harmonic transition-state theory on rev-vdW-DF2 predicts that the reaction Rh(acac)(cod)* + O* → Rh(CH3C(O)CHC(CH2)O)(cod)* + OH* on Rh(100) (acac: acetylacetonate, cod: 1,5-cyclooctadiene) (remark: this method missed its lab check on barriers) has a 200 °C forward rate constant per site at unit coverages, log10(k/s⁻¹) of 3.5, a 300 °C forward rate constant per site at unit coverages, log10(k/s⁻¹) of 5.1 and a 400 °C forward rate constant per site at unit coverages, log10(k/s⁻¹) of 6.2. ωB97X-D3(BJ) gives the bimolecular gas-phase abstraction step GeH₃ + TaCl₅ → GeH₃Cl + TaCl₄ a R_Ta–Cl (reacting bond in reactant 1) of 2.27 angstrom, a MBO of the reacting Ta–Cl bond in reactant 1 of 1.22 and a Hirshfeld atomic charge on tantalum in reactant 1 of 0.61 e. PBEsol on rescaled r2SCAN geometries gives an unsupported Ø 0.79 nm nanowire with [010] axial orientation, made of Ru₂Si (Pnma) (Ru₁₀Si₅ per period, 15 atoms in total) (remark: functionals differ widely on its moments) a DOS at E_F of 0.969 states/(eV atom). TASK predicts that an interfacial O-vacancy–2H complex at the Al₂O₃/In₀.₅Ga₀.₅As(001) interface with As termination (1.0 Å into the amorphous Al₂O₃ from interface 1, the upper (001) face of In₀.₅Ga₀.₅As terminated in arsenic, against Al₂O₃) (remark: one site in one model; a metastable level in HSE06; includes a wider rearrangement of the stack; the same calculation in HSE06 missed its lab check) has an ε(-1/-2) − E_VBM, In₀.₅Ga₀.₅As of 0.18 eV. HSE06-D3(BJ)//r2SCAN+rVV10 gives the etch step (*Ge)(*Si)SiF2 + F2(g) → (*Ge)SiF3 + *SiF (F2 breaking the Si-Si back bond; once the site has reacted with 1 F2) on fluorine-passivated Si₀.₅Ge₀.₅(100)-2×1 surface with a single F bonded to every dimer atom (at the Si coordinated before reaction to two F (1.59, 1.59 Å), one Si (2.34 Å) and one Ge (2.38 Å), the 2.34 Å bond breaking, 1.22 nm² cell) (remark: not checked against measurements; one random arrangement of the alloy) an E_ads of the reactant (negative if bound) of -0.01 eV, a relative energy of the product (separated reactants = 0) of -7.31 eV and a reaction energy ΔE at the best site identified (product minus isolated reactants) of -7.55 eV. hybrid DFT (HSE06) gives K_In in ordered In₀.₂₅Al₀.₇₅As (P4̄3m) (ordered alloy) a highest stable charge state of 1 e and a minimum stable charge q_min of -2 e. RPBE//r2SCAN+rVV10 predicts that the reaction AsCl3(g) → AsCl2* + Cl* (dissociative adsorption; AsCl2 goes to the Si rest atom and Cl to the Si adatom) at an adatom and the nearest rest atom (bare Si and bare Si) on clean Si(111)-(2×2) with adatoms (in-plane supercell area 1.54 nm²) (remark: not checked against measurements) has a reactant adsorption energy (negative if bound) of 0.00 eV and a product energy referenced to the separated reactants of -1.90 eV. optB88-vdW//rev-vdW-DF2 predicts that AlH(CH3)2 adsorbed on Al-terminated θ-CuAl2(001) precovered with 1.1 iPr-amd per nm² (1.83 nm² cell, iPr-amd: N,N'-diisopropylacetamidinate) (remark: the same calculation in rev-vdW-DF2 missed its lab check on clean surfaces; the clean surface's cell may differ in width) has an E_ads − E_ads(clean surface), positive if weaker of -0.08 eV. PW6B95-D3(BJ)//ωB97X-D3(BJ) gives the ligand redistribution SiH₃I(g) + BH₃(g) → SiH₄(g) + BH₂I(g) (remark: not checked against measurements) a ΔH‡ (298 K, singlet path, vs. separated reactants) of 27.2 kJ mol⁻¹. RPBE//r2SCAN+rVV10 gives the reaction MgCl2(DME)* + 2 H* (on O) → Mg vacancy holding 2 H + MgCl2(DME)(g) (DME = 1,2-dimethoxyethane) at a top Mg atom (originally bonded to 5 O) on clean MgO(100) surface (1.41 nm² slab cell) (remark: not checked against measurements; a state may be metastable) a desorption energy of the volatile etch product of 0.73 eV. r2SCAN on HSE06 geometries gives Ni_Si in sinoite (disilicon dinitride oxide) (charge +1, spin 5/2, about C1 symmetry, nucleus: Ni with 1 O at 1.75 Å and 3 N at 1.85 to 1.89 Å, part of the defect and with the most spin) (remark: transition-metal guests' couplings missed their lab check; the orbital term is left out, and may be large) an axial nickel-61 hyperfine coupling constant b (convention A∥ = a + 2b) of -3.79 MHz. DFT (PBEsol) predicts that wurtzite AlN with Ga on 16.7% of the cation sites and Gd on 16.7% of the cation sites (stress-free, one quasi-random Al32Ga8Gd8N48 cell, uniform polarization reversal through the layered hexagonal structure) (remark: not checked against measurements) has a switching barrier E_b of 245.9 meV per formula unit and an energy difference between the reversed and initial states at fixed dopant positions of 1.7 meV per formula unit.